Formula & Space group & System & Functional & Remark & m$_{e}$* [mₑ] \\
\hline
C$_{10}$H$_{8}$Br$_{2}$Cl$_{2}$N$_{2}$Pd & P$\bar{1}$, triclinic & at 2 GPa & TASK & doubtful & 8.98 \\